Relaxed structures from a DFT study of the reaction Si2H6(g) → Si2H5* + H* (dissociative adsorption) at neighbouring atoms of two dimers in one row (bare Ge and bare Ge) on clean Ge(001)-2×1

They can include metastable forms and reference structures, such as a clean host or a free molecule. Learned potentials proposed many of the starting structures, and made any amorphous part.

A slab (Ge112H38Si2), relaxed in r2SCAN+rVV10 with the first 64 atoms held:
152
Lattice="16.001 0 0 0 16.001 0 0 0 27.5" pbc="T T F"
H 2 0.829 6
H 6 0.829 6
H 10.001 0.829 6
H 14.001 0.829 6
H 2 3.171 6
H 6 3.171 6
H 10.001 3.171 6
H 14.001 3.171 6
H 2 4.829 6
H 6 4.829 6
H 10.001 4.829 6
H 14.001 4.829 6
H 2 7.171 6
H 6 7.171 6
H 10.001 7.171 6
H 14.001 7.171 6
H 2 8.83 6
H 6 8.83 6
H 10.001 8.83 6
H 14.001 8.83 6
H 2 11.172 6
H 6 11.172 6
H 10.001 11.172 6
H 14.001 11.172 6
H 2 12.83 6
H 6 12.83 6
H 10.001 12.83 6
H 14.001 12.83 6
H 2 15.172 6
H 6 15.172 6
H 10.001 15.172 6
H 14.001 15.172 6
Ge 2 2 7
Ge 6 2 7
Ge 10.001 2 7
Ge 14.001 2 7
Ge 2 6 7
Ge 6 6 7
Ge 10.001 6 7
Ge 14.001 6 7
Ge 2 10.001 7
Ge 6 10.001 7
Ge 10.001 10.001 7
Ge 14.001 10.001 7
Ge 2 14.001 7
Ge 6 14.001 7
Ge 10.001 14.001 7
Ge 14.001 14.001 7
Ge 0 2 8.414
Ge 4 2 8.414
Ge 8.001 2 8.414
Ge 12.001 2 8.414
Ge 0 6 8.414
Ge 4 6 8.414
Ge 8.001 6 8.414
Ge 12.001 6 8.414
Ge 0 10.001 8.414
Ge 4 10.001 8.414
Ge 8.001 10.001 8.414
Ge 12.001 10.001 8.414
Ge 0 14.001 8.414
Ge 4 14.001 8.414
Ge 8.001 14.001 8.414
Ge 12.001 14.001 8.414
Ge 4.058 -0.001 9.827
Ge 7.986 0 9.827
Ge 12.064 -0.001 9.826
Ge 15.985 0.004 9.82
Ge 4.012 4 9.825
Ge 7.936 4 9.826
Ge 12.013 4 9.826
Ge 15.939 4.001 9.824
Ge 4.058 8.001 9.826
Ge 7.986 8.001 9.826
Ge 12.064 8 9.825
Ge 15.984 7.997 9.819
Ge 4.014 12 9.823
Ge 7.94 12.001 9.824
Ge 12.021 12.002 9.822
Ge 15.941 12.001 9.82
Ge 2.021 0.005 11.143
Ge 10.033 0 11.149
Ge 1.968 3.999 11.148
Ge 9.967 4.001 11.148
Ge 2.02 7.996 11.143
Ge 10.033 8.001 11.146
Ge 1.969 12 11.139
Ge 9.976 12.003 11.137
Ge 14.034 0 11.329
Ge 5.969 4 11.332
Ge 13.971 4 11.33
Ge 6.028 8.002 11.331
Ge 14.033 7.999 11.328
Ge 5.973 12.001 11.328
Ge 13.976 12.002 11.328
Ge 6.028 15.999 11.333
Ge 2 2.002 12.538
Ge 10.002 2 12.54
Ge 2 5.998 12.537
Ge 10 6.003 12.539
Ge 1.997 9.994 12.516
Ge 10.01 10.008 12.527
Ge 1.998 14.007 12.515
Ge 10.009 13.995 12.535
Ge 5.998 1.999 12.793
Ge 14.006 2 12.791
Ge 5.998 6.002 12.794
Ge 14.004 6 12.791
Ge 5.998 10.002 12.791
Ge 14.019 10 12.786
Ge 5.997 13.998 12.795
Ge 14.023 14.001 12.791
Ge 3.913 1.869 14.135
Ge 11.919 1.876 14.13
Ge 0.089 2.127 14.135
Ge 8.085 2.128 14.132
Ge 0.088 5.869 14.132
Ge 8.084 5.868 14.135
Ge 3.912 6.133 14.135
Ge 11.916 6.13 14.13
Ge 3.882 9.878 14.082
Ge 11.929 9.864 14.118
Ge 0.101 10.142 14.13
Ge 8.101 10.121 14.11
Ge 0.108 13.858 14.132
Ge 8.095 13.874 14.126
Ge 3.88 14.128 14.086
Ge 11.931 14.138 14.123
Ge 8.993 0.003 14.919
Ge 3.012 4.001 14.923
Ge 11.014 4.002 14.917
Ge 0.988 8.003 14.899
Ge 8.992 7.995 14.916
Ge 11.067 12 14.913
Ge 0.999 15.996 14.906
Ge 3.053 12.002 15.033
H 5.935 12.114 15.459
Ge 11.385 0.002 15.741
Ge 0.62 3.999 15.745
Ge 8.624 3.998 15.745
Ge 3.371 8.024 15.719
Ge 11.384 8.004 15.74
Ge 8.674 11.992 15.71
Ge 3.384 15.982 15.728
Ge 0.591 11.997 15.795
H 3.931 11.923 16.743
H 6.5 8.968 16.872
Si 5.495 11.963 16.86
H 5.74 13.21 17.626
Si 6.159 9.975 17.91
H 7.35 10.26 18.747
H 5.058 9.467 18.765

A slab (Ge112H38Si2), relaxed in r2SCAN+rVV10 with the first 64 atoms held:
152
Lattice="16.001 0 0 0 16.001 0 0 0 27.5" pbc="T T F"
H 2 0.829 6
H 6 0.829 6
H 10.001 0.829 6
H 14.001 0.829 6
H 2 3.171 6
H 6 3.171 6
H 10.001 3.171 6
H 14.001 3.171 6
H 2 4.829 6
H 6 4.829 6
H 10.001 4.829 6
H 14.001 4.829 6
H 2 7.171 6
H 6 7.171 6
H 10.001 7.171 6
H 14.001 7.171 6
H 2 8.83 6
H 6 8.83 6
H 10.001 8.83 6
H 14.001 8.83 6
H 2 11.172 6
H 6 11.172 6
H 10.001 11.172 6
H 14.001 11.172 6
H 2 12.83 6
H 6 12.83 6
H 10.001 12.83 6
H 14.001 12.83 6
H 2 15.172 6
H 6 15.172 6
H 10.001 15.172 6
H 14.001 15.172 6
Ge 2 2 7
Ge 6 2 7
Ge 10.001 2 7
Ge 14.001 2 7
Ge 2 6 7
Ge 6 6 7
Ge 10.001 6 7
Ge 14.001 6 7
Ge 2 10.001 7
Ge 6 10.001 7
Ge 10.001 10.001 7
Ge 14.001 10.001 7
Ge 2 14.001 7
Ge 6 14.001 7
Ge 10.001 14.001 7
Ge 14.001 14.001 7
Ge 0 2 8.414
Ge 4 2 8.414
Ge 8.001 2 8.414
Ge 12.001 2 8.414
Ge 0 6 8.414
Ge 4 6 8.414
Ge 8.001 6 8.414
Ge 12.001 6 8.414
Ge 0 10.001 8.414
Ge 4 10.001 8.414
Ge 8.001 10.001 8.414
Ge 12.001 10.001 8.414
Ge 0 14.001 8.414
Ge 4 14.001 8.414
Ge 8.001 14.001 8.414
Ge 12.001 14.001 8.414
Ge 4.066 0 9.824
Ge 7.989 0 9.825
Ge 12.063 0 9.824
Ge 15.988 0 9.826
Ge 4.015 4 9.826
Ge 7.94 4.001 9.825
Ge 12.016 3.997 9.82
Ge 15.938 4.001 9.824
Ge 4.064 8.001 9.823
Ge 7.988 8.001 9.824
Ge 12.061 8.001 9.822
Ge 15.984 8 9.822
Ge 4.014 12 9.825
Ge 7.939 12.001 9.826
Ge 12.012 12.003 9.822
Ge 15.934 12.002 9.822
Ge 2.035 -0.001 11.145
Ge 10.033 -0.001 11.148
Ge 1.968 4 11.145
Ge 9.977 3.996 11.141
Ge 2.029 7.998 11.138
Ge 10.032 8.002 11.143
Ge 1.965 12.001 11.141
Ge 9.972 11.999 11.146
Ge 6.033 0 11.332
Ge 14.03 0.001 11.33
Ge 5.972 4.003 11.333
Ge 13.969 4 11.327
Ge 6.03 8.001 11.329
Ge 14.027 8 11.326
Ge 5.971 11.999 11.332
Ge 13.966 12.003 11.326
Ge 1.999 2 12.535
Ge 9.999 2 12.538
Ge 1.998 6.003 12.534
Ge 9.999 5.994 12.517
Ge 1.989 9.998 12.525
Ge 9.988 10.002 12.532
Ge 1.999 13.999 12.534
Ge 10 13.999 12.536
Ge 6.002 2.002 12.792
Ge 13.996 2.001 12.79
Ge 6.003 6.005 12.795
Ge 13.986 5.999 12.786
Ge 5.999 9.999 12.794
Ge 13.984 10.003 12.782
Ge 6.002 14 12.794
Ge 13.997 14.002 12.791
Ge 3.914 1.874 14.129
Ge 11.91 1.874 14.133
Ge 0.083 2.13 14.127
Ge 8.085 2.133 14.135
Ge 0.075 5.867 14.119
Ge 8.113 5.871 14.093
Ge 3.911 6.133 14.132
Ge 11.901 6.141 14.123
Ge 3.899 9.874 14.113
Ge 11.902 9.863 14.125
Ge 0.07 10.138 14.116
Ge 8.097 10.128 14.115
Ge 0.084 13.873 14.127
Ge 8.087 13.869 14.134
Ge 3.914 14.132 14.13
Ge 11.912 14.133 14.131
Ge 0.984 0.001 14.914
Ge 8.986 0.001 14.92
Ge 3.012 4.002 14.915
Ge 11.007 4.008 14.907
Ge 0.953 8.005 14.899
Ge 3.009 12.003 14.913
Ge 11.014 11.999 14.905
Ge 8.952 7.997 15.008
Ge 3.375 0.003 15.741
Ge 11.377 0.002 15.744
Ge 0.62 4.003 15.738
Ge 8.62 4.02 15.731
Ge 3.336 8.011 15.72
Ge 0.617 11.999 15.739
Ge 8.631 11.99 15.733
Ge 11.405 8.003 15.77
H 6.172 6.936 16.535
H 5.631 10.6 16.688
H 8.285 8.06 16.851
Si 6.91 7.794 17.49
Si 5.923 9.868 17.945
H 7.236 7.027 18.719
H 4.665 9.635 18.698
H 6.866 10.653 18.779

A slab (Ge112H38Si2), relaxed in r2SCAN+rVV10 with the first 64 atoms held:
152
Lattice="16.001 0 0 0 16.001 0 0 0 27.5" pbc="T T F"
H 2 0.829 6
H 6 0.829 6
H 10.001 0.829 6
H 14.001 0.829 6
H 2 3.171 6
H 6 3.171 6
H 10.001 3.171 6
H 14.001 3.171 6
H 2 4.829 6
H 6 4.829 6
H 10.001 4.829 6
H 14.001 4.829 6
H 2 7.171 6
H 6 7.171 6
H 10.001 7.171 6
H 14.001 7.171 6
H 2 8.83 6
H 6 8.83 6
H 10.001 8.83 6
H 14.001 8.83 6
H 2 11.172 6
H 6 11.172 6
H 10.001 11.172 6
H 14.001 11.172 6
H 2 12.83 6
H 6 12.83 6
H 10.001 12.83 6
H 14.001 12.83 6
H 2 15.172 6
H 6 15.172 6
H 10.001 15.172 6
H 14.001 15.172 6
Ge 2 2 7
Ge 6 2 7
Ge 10.001 2 7
Ge 14.001 2 7
Ge 2 6 7
Ge 6 6 7
Ge 10.001 6 7
Ge 14.001 6 7
Ge 2 10.001 7
Ge 6 10.001 7
Ge 10.001 10.001 7
Ge 14.001 10.001 7
Ge 2 14.001 7
Ge 6 14.001 7
Ge 10.001 14.001 7
Ge 14.001 14.001 7
Ge 0 2 8.414
Ge 4 2 8.414
Ge 8.001 2 8.414
Ge 12.001 2 8.414
Ge 0 6 8.414
Ge 4 6 8.414
Ge 8.001 6 8.414
Ge 12.001 6 8.414
Ge 0 10.001 8.414
Ge 4 10.001 8.414
Ge 8.001 10.001 8.414
Ge 12.001 10.001 8.414
Ge 0 14.001 8.414
Ge 4 14.001 8.414
Ge 8.001 14.001 8.414
Ge 12.001 14.001 8.414
Ge 4.062 0 9.823
Ge 7.988 0.001 9.824
Ge 12.063 0 9.824
Ge 15.987 0 9.825
Ge 4.012 4 9.824
Ge 7.939 4.001 9.824
Ge 12.015 3.998 9.823
Ge 15.937 4 9.824
Ge 4.062 8 9.823
Ge 7.989 8.001 9.824
Ge 12.062 8 9.823
Ge 15.987 8.001 9.825
Ge 4.013 12 9.825
Ge 7.942 12 9.826
Ge 12.018 12.002 9.822
Ge 15.937 12 9.825
Ge 2.031 0 11.144
Ge 10.032 0.001 11.147
Ge 1.967 4.001 11.145
Ge 9.973 3.997 11.144
Ge 2.032 8.002 11.145
Ge 10.033 8.003 11.145
Ge 1.968 11.999 11.146
Ge 9.978 12.002 11.143
Ge 6.03 0.002 11.327
Ge 14.029 -0.001 11.331
Ge 5.969 4 11.328
Ge 13.969 4.001 11.33
Ge 6.03 8.002 11.326
Ge 14.029 8.001 11.329
Ge 5.971 12 11.329
Ge 13.969 11.998 11.332
Ge 1.998 2 12.534
Ge 9.999 1.999 12.538
Ge 1.996 6.001 12.534
Ge 9.996 5.997 12.524
Ge 2 10 12.538
Ge 10 10.008 12.527
Ge 1.999 14.001 12.533
Ge 10.002 14 12.532
Ge 5.999 2.001 12.79
Ge 13.997 2 12.791
Ge 5.997 6.001 12.787
Ge 13.991 6.001 12.791
Ge 6 10 12.789
Ge 13.99 9.998 12.795
Ge 5.996 14.003 12.786
Ge 13.998 14 12.792
Ge 3.912 1.873 14.127
Ge 11.911 1.872 14.134
Ge 0.084 2.126 14.128
Ge 8.083 2.134 14.133
Ge 0.082 5.87 14.127
Ge 8.097 5.865 14.096
Ge 3.911 6.13 14.127
Ge 11.901 6.134 14.125
Ge 3.916 9.874 14.132
Ge 11.901 9.861 14.138
Ge 0.082 10.126 14.128
Ge 8.104 10.132 14.096
Ge 0.086 13.869 14.128
Ge 8.084 13.879 14.117
Ge 3.912 14.132 14.127
Ge 11.91 14.128 14.132
Ge 8.985 0.005 14.916
Ge 3.011 4.002 14.914
Ge 11.006 4.003 14.905
Ge 0.981 7.997 14.917
Ge 3.014 12.002 14.915
Ge 11.01 11.997 14.91
Ge 0.985 15.999 14.914
Ge 8.934 7.996 14.995
Ge 3.376 0.002 15.74
Ge 11.375 -0.001 15.742
Ge 0.621 3.999 15.739
Ge 8.619 4.015 15.73
Ge 3.375 8 15.74
Ge 0.623 11.998 15.739
Ge 8.615 12.005 15.713
Ge 11.384 7.989 15.77
H 8.044 7.838 16.735
H 6.443 9.612 17.049
Si 7.435 8.788 17.779
H 10.285 10.214 17.852
H 6.741 7.859 18.706
Si 9.184 9.956 18.81
H 8.665 11.231 19.362
H 9.693 9.105 19.917
